Computed values

Co on La's site in hexagonal La2O3 in P-3m1 (charge -2, spin 1, about C1 symmetry, nucleus: La with 7 O at 2.38 to 2.76 Å, 4.78 Å from the atom with the most spin) was studied in r²SCAN on HSE06 geometries, where its integrated spin magnetization in the atom's Voronoi volume equals 0.002 electrons.

Within ωB97M-V/SMD//B3LYP-D4 with no outer waters, the aqueous conversion of [Cu(H2P2O7)(H2O)2]⁻ (distorted T-shaped, singlet, ligand bound by 1 phosphoryl O, protonated at phosphoryl O ×2) to [Cu(H2P2O7)(H2O)]⁻ (T-shaped, singlet, ligand bound by 2 phosphoryl O, protonated at phosphoryl O ×2) (balanced by liquid water; ligand, in any protonation state: pyrophosphate) (remark: not checked against measurements) is found to have a change in standard Gibbs free energy at 25 °C of -9.8 kJ mol⁻¹.

Mn substituting for Ni at the (111) twin boundary in MnP-type NiSi (0.88 solute atoms per nm²) was studied in PBEsol, where its m_Mn, magnetic moment of the Mn solute equals 1.88 μB.

Zn migration by the vacancy mechanism in Ti2N in P42/mnm (on Ti's site, paired with a vacancy of Ti) was studied in optB86b-vdW on r²SCAN geometries (remark: not checked against measurements; activation energies built on it missed their lab check), where its E$_m$ along [001] equals 2.11 eV and its upper bound on the migration barrier for three-dimensional diffusion equals 2.13 eV.

Within r2SCAN, an P atom replacing Mo at the coincident-lattice interface between tetragonal MoSi$_2$(110) and the O-terminated (0001) face of α-quartz SiO$_2$ (area per solute 1.59 nm², supercell with 9:7 surface cells, rotation angle 19°, in-plane strains in SiO$_2$ of 4.4% and 4%) (remark: not checked against measurements; an idealized interface, with no sites tried inside the SiO2; the partner has distorted) is found to have an impurity segregation energy at the most favourable site with respect to a substitutional lattice site in bulk MoSi$_2$ (negative = exothermic) of -6.69 eV.

Within DD-PBE0 on HSE06 geometries, La on Zr's site next to W on Hf's site in HfZrO4 in Pc (polar orthorhombic phase, Hf and Zr in alternate (001) planes, charge -3, spin 1, about C1 symmetry, nucleus: Zr with 7 O at 2.06 to 2.22 Å, 3.46 Å from the atom with the most spin) (remark: hardly checked against measurements for such a metal; the isotropic part is numerically unsure by about 3 MHz; the isotropic part lacks core polarization) is found to have an isotropic hyperfine parameter a for zirconium-91 of -7.95 MHz.

An In atom (with a share of the trapped electrons; neighbours O at 2.11, 2.13, 2.16 and 2.30 Å; nearest metal In at 2.77 Å; 2.87 Å from the defect) at interstitial H (charge -1; as a hydroxyl; nearest metals Ga at 2.4 Å, Ga at 2.4 Å, Ga at 2.5 Å, Ga at 2.7 Å and In at 2.9 Å) in amorphous indium gallium oxide with an atomic In:Ga ratio of 1:2 was studied in r2SCAN (remark: a learned potential made the glass; metals trap two of the electrons, and in HSE06 such forms are almost never as stable as charge +1; includes a lasting rearrangement of the glass), where its excess s-electron population in the atomic sphere over that of the same atom in the absence of the defect equals 0.12.

Within RPBE on r²SCAN geometries, antimony impurity atoms dissolved in Zr in P6$_3$/mmc (remark: the same calculation in r2SCAN missed its lab check on differences between solutes) is found to have an equilibrium vacancy-mechanism diffusion activation energy Q, measured from its lowest-energy site of 2.78 eV.

Within r²SCAN+rVV10 on rescaled rev-vdW-DF2 geometries, Zr substituting for one Si atom at a depth of 0.5 Å in Si-terminated tetragonal WSi$_2$(112) (optimized geometry has Zr off its nominal site) (remark: the same calculation in rev-vdW-DF2 missed its lab check on pure metals) is found to have a formation energy of substitutional Zr on the Si site (referenced to the elemental solids) of -0.38 eV and a segregation energy ΔE$_{seg}$ referenced to a like site 4.4 Å beneath the surface (negative values favour this site) of -1.89 eV.

A surface O atom (bonded to 2 Al, and to Ni of the adsorbate; accepting an H bond from O; 0.1 Å below the adsorbate-free surface's top heavy atom) beside the adsorbed product of the step O-H* + NiCp2 → O-Ni(C5H5)* + CpH on hydroxylated α-Al$_2$O$_3$(0001) (15.3 bridging OH/nm²) (adsorbate coverage of 0.73 per nm²) was studied in r²SCAN on r²SCAN+rVV10 geometries (remark: the product may have lower forms), where its ground-state Bader charge of O equals -1.50 e and its O Bader charge (core-hole state, incl. hole charge) equals -0.88 e.

C$_2$H$_4$ adsorbed on Al/Cu-terminated η2-CuAl (001) (b < c < a axis convention) was studied in optB88-vdW//rev-vdW-DF2 (remark: the same calculation in rev-vdW-DF2 missed its lab check on binding energies), where its G$_{ads}$ (harmonic), 10 Pa, 200 °C equals -0.25 eV, its G$_{ads}$ (harmonic), 10 Pa, 300 °C equals 0.01 eV and its G$_{ads}$ (harmonic), 10 Pa, 400 °C equals 0.26 eV.

Within spin-polarized r²SCAN+rVV10 on geometries relaxed without spin, the TiN/o-Hf$_{0.5}$Zr$_{0.5}$O$_2$/TiN stack in short circuit ((001)-oriented Pca2_1 film, Ti-terminated (111) electrodes) (8 cation planes thick, ordered alloy, rock-salt TiN strained to fit the film, abrupt single-domain model, polarization counted from cubic fluorite, polarized from bottom to top, with one added H atom in the top electrode, one per 79 Å², neutral cell) (remark: not checked against measurements; the film became distorted at an interface) is found to have an uncorrected E$_{form}$ of the added H (reference H$_2$, 0 K) of 2.06 eV.

Within r²SCAN+rVV10, an O vacancy near the interface of amorphous SiO2 on monolayer MoS2 (3.2 Å into the amorphous SiO2 from interface 1, total charge +1, reaction: Si-H-Si → Si-Si + H on a nearby anion) (remark: one path at one site in one model; the products have a lower arrangement; not checked against measurements) is found to have a backward barrier of 1.71 eV and a reaction energy of 0.50 eV.

Within HISS, interstitial O near the interfaces of the HfO$_2$/SiO$_2$ stack on Si(110) (3.5 Å into the amorphous HfO2 from interface 3, the second interface of SiO2 with HfO2, bonded to 1 Hf + 1 Si at charge 0, bonded to 2 Hf + 1 Si at charge -2) (remark: one site in one model; shallow levels aren't counted; the defect moves or rebonds away from this site; its depth differs with its charge) is found to have a thermodynamically stable charge state with the Fermi level at the Si valence band maximum of 0.00 e and a thermodynamically stable charge state for E$_F$ at the Si CBM of -2 e.

An O atom (bonded to 3 In; 3.33 Å from the defect) at an O vacancy holding one H (charge -1; as H on metal; the missing O was bonded to 4 In; nearest metals In at 1.8 Å, In at 2.1 Å, In at 2.5 Å, In at 2.5 Å and Ga at 3.4 Å) in non-crystalline In–Ga–Zn oxide with [In]:[Ga]:[Zn] = 4:1:1 was studied in HSE06 on r²SCAN geometries (remark: such values missed their lab check; a learned potential made the glass; it may ionize in a larger cell; metals trap two of the electrons, and in HSE06 such forms are almost never as stable as charge +1), where its C_Q(¹⁷O) equals 5.85 MHz.

Within LAK on r²SCAN geometries, a Ga atom (bonded to 4 O at 1.81 to 1.85 Å) (the 2nd highest in coupling of 3 such) in amorphous gallium zinc oxide with an atomic Ga:Zn ratio of 5:1 (quenched sample no. 6, free of defects) (remark: such values missed their lab check; a learned potential made the glass) is found to have a ⁷¹Ga quadrupolar coupling constant C_Q of -7.3 MHz.

Within r²SCAN with semicore states, an O atom (bonded to 3 In and 1 Zn at 2.04 to 2.22 Å) in amorphous In-Ga-Zn oxide (In:Ga:Zn = 5:1:6) (defect-free, quenched sample 5) (remark: such values missed their lab check; a learned potential made the glass) is found to have a C_Q(¹⁷O) of 2.41 MHz.

Within HSE06 on r²SCAN geometries, an O atom (bonded to 3 Ga; 3.51 Å from the defect) at an O vacancy (charge 0; the missing O was bonded to 1 In and 2 Ga; nearest metals Ga at 1.5 Å, In at 1.9 Å, Ga at 2.4 Å, Ga at 3.3 Å and Ga at 3.7 Å) in non-crystalline In–Ga–Zn oxide with [In]:[Ga]:[Zn] = 2:3:1 (remark: such values missed their lab check; a learned potential made the glass) is found to have a C_Q(¹⁷O) of 5.30 MHz.

Within r²SCAN+rVV10, the reaction Si-H + CH3OH → Si-OCH3 + H2 of one molecule with one Si-H bond in hydrogenated amorphous silicon carbide (SiC:H) with 42% H (modelled as Si40C44H60) (lowest found in a search over such bonds) (remark: barely checked against measurements; the glass is a bond-switching model; probably about 0.2 eV too low, to judge by coupled cluster on molecules) is found to have a relative TS energy ΔE$_{TS}$ (w.r.t. the gas-phase reactant and guest-free glass) of 1.08 eV.

Within HSE06, the Ag$_\text{Si}$ defect in beta-Si$_3$N$_4$ in P6$_3$/m (charge -1, spin 1, about Cs symmetry, nucleus: N with 2 Si at 1.69 Å and 1 Ag at 2.03 Å, 2.03 Å from the atom with the most spin) is found to have a principal component of A(¹⁴N) with the smallest absolute value of 14.6 MHz, an intermediate-magnitude principal value of the ¹⁴N hyperfine tensor of 19.0 MHz, a principal ¹⁴N hyperfine coupling constant of largest magnitude of 38.7 MHz and a core-polarization correction to the ¹⁴N Fermi-contact hyperfine coupling of -9.01 MHz.

A nearest-neighbor Li$_\text{Ga}$–Si$_\text{Ga}$ pair in beta-Ga$_2$O$_3$ in C2/m (charge +1, spin 1, on the Ga site with 4 O at a mean 1.84 Å and the Ga site with 4 O at a mean 1.84 Å, about C1 symmetry, nucleus: Li with 4 O at 1.84 to 1.97 Å, part of the defect, 1.97 Å from the atom with the most spin) was studied in HSE06, where its smallest-magnitude principal value of the ⁷Li hyperfine tensor equals -0.76 MHz, its intermediate-magnitude principal value of the ⁷Li hyperfine tensor equals -1.88 MHz and its ⁷Li principal hyperfine coupling constant of largest magnitude equals -5.89 MHz.

Cr migration by the vacancy mechanism in MoP in P-6m2 (on Mo's site, paired with a vacancy of Mo) was studied in r2SCAN, where its Bader charge of Cr in the lowest-energy configuration equals 0.92 e, its local magnetic moment on Cr in the most stable configuration equals 1.68 μB, its defect relaxation volume in the ground state equals -5.2 Å3 and its closest Cr-P contact in the lowest-energy structure equals 2.41 angstrom.

Within r²SCAN with semicore states, an O atom (bonded to 2 In and 2 Ga at 1.88 to 2.38 Å) in amorphous indium gallium oxide with an atomic In:Ga ratio of 3:1 (quenched sample no. 5, free of defects) (remark: such values missed their lab check; a learned potential made the glass) is found to have a C_Q(¹⁷O) of 2.87 MHz.

Within LAK on r²SCAN geometries, an O atom (neighbours Ga at 1.91 Å (which has 5 O), Ga at 2.14 Å (3 O), In at 2.16 Å (5 O), In at 2.26 Å (5 O); 3.78 Å from the defect) at an O vacancy holding one H (charge 0; as H on metal; the missing O was bonded to 2 Ga and 1 Zn; nearest metals Ga at 1.7 Å, Ga at 1.9 Å, Zn at 2.6 Å, Ga at 3.0 Å and Ga at 3.2 Å) in amorphous In-Ga-Zn oxide (In:Ga:Zn = 1:2:1) (remark: a learned potential made the glass; it may ionize in a larger cell; this form is never the stable one in HSE06) is found to have a s-orbital spin population in the atom's PAW sphere of 0.008 electrons and a n$_p$↑ − n$_p$↓ within the atomic PAW sphere of 0.042 electrons.

the gas-phase reaction Zn(C2H5)2 → Zn(C2H5) + C2H5 was studied in a collision-limit estimate on r²SCAN-D4//PBE0-D3(BJ) with Lindemann falloff (remark: not checked against measurements), where its decadic logarithm of the maximum rate coefficient in s⁻¹ at 300 °C in 100 Pa of N$_2$ equals -3.4.

Within transition-state theory on rev-vdW-DF2//r²SCAN+rVV10, the etch step *AsH2 + *AsH → *As + AsH3(g) (AsH3 forming from AsH2 and a neighbouring AsH; once the site has reacted with 3 HCl) on adsorbate-free GaAs(110) (simulation cell of 1.35 nm²) (remark: not checked against measurements; the initial surface may have a lower form; the products lie above the transition state) is found to have a common logarithm of the barrier-crossing rate coefficient in s⁻¹ at 25 °C of -8.8, a common logarithm of the barrier-crossing rate coefficient in s⁻¹ at 250 °C of 1.0 and a common logarithm of the barrier-crossing rate coefficient in s⁻¹ at 600 °C of 6.2.

N$_2$/Ni$_2$Al$_3$(10$\bar{1}$1) (Al-terminated) was studied in rev-vdW-DF2, where its ZPE change on adsorption equals 0.05 eV, its Bader net charge Q$_{ads}$ equals -2.72 e, its Δφ on adsorption at 1.21 nm² per adsorbate equals 0.27 eV and its harmonic ν$_{max}$ of the adsorbate equals 878 1/cm.

The reaction O-H* + O-TiCl3* → (O)2TiCl2* + HCl (later ligand exchange; following O-H* + TiCl4 → O-TiCl3* + HCl; the grafted Ti is bonded to one O and one OH of the surface) on amorphous InGaZnO$_4$ with 6.9 × 10¹⁴ OH groups/cm² (in-plane supercell area of 1.16 nm²) was studied in r²SCAN+rVV10 (remark: one patch of a glass that a learned potential made), where its top of the slab's occupied states referenced to vacuum before the step equals -6.51 eV, its lowest unoccupied eigenvalue of the slab prior to the step (E$_{vac}$ = 0) equals -4.71 eV and its transition-state shift in the cell's outward dipole with respect to the surface before the reaction step equals -0.04 e Å.

a slab model of the monoclinic Hf$_{0.5}$Zr$_{0.5}$O$_2$ ($\bar{1}$11) surface (P21/c, free-standing, 6 cation layers) (Hf and Zr in alternate planes, bare, 1 Zn on Hf sites and 1 O vacancy per 44 Å² cell, dopants in the outermost cation layer) was studied in r²SCAN on r²SCAN+rVV10 geometries (remark: not checked against measurements), where its ΔE$_{sol}$ for host + wurtzite ZnO → doped host + monoclinic HfO$_2$ equals 0.361 eV per Zn and its Δ(E$_{vac}$,near − E$_{vac}$,far) on doping (faces near to and far from the dopants) equals 0.11 eV.

the loss of one H atom from adsorbed Si$_2$H$_6$ to the Mo(110) surface, leaving SiH$_3$SiH$_2$* and H*, at a fluorine precoverage of 7.1 atoms per nm² (in-plane cell area 1.12 nm²) was studied in RPBE//rev-vdW-DF2 (remark: the layer rearranges into a higher form than its reference, and a lower one may exist), where its transition-state energy relative to the gas-phase reactant equals -1.99 eV.

Within rev-vdW-DF2, the band of the bend of OH bonded to Si (the higher in wavenumber of 2 such; one mode per cell) at the reacting site after the step O-H* + HfCp2Cl2 → O-Hf(C5H5)2Cl* + HCl on OH-terminated α-cristobalite SiO$_2$(101) with 4.9 single Si-OH groups per nm² (in-plane cell area of 1.6 nm²) (remark: such values missed their lab check in r2SCAN+rVV10; the product may have lower forms) is found to have a harmonic vibrational wavenumber ν̃ of 1003 1/cm.

A Ga atom (bonded to 4 O; 3.84 Å from the defect) at interstitial H (charge +1; as a hydroxyl; nearest metals Zn at 2.5 Å, Zn at 2.6 Å, Zn at 2.6 Å, Zn at 2.7 Å and Zn at 2.7 Å) in amorphous gallium zinc oxide with an atomic Ga:Zn ratio of 1:5 was studied in r2SCAN (remark: such values missed their lab check; a learned potential made the glass; includes a lasting rearrangement of the glass), where its ⁷¹Ga quadrupolar coupling constant C_Q equals 13.0 MHz and its asymmetry parameter of the nuclear quadrupole interaction equals 0.40.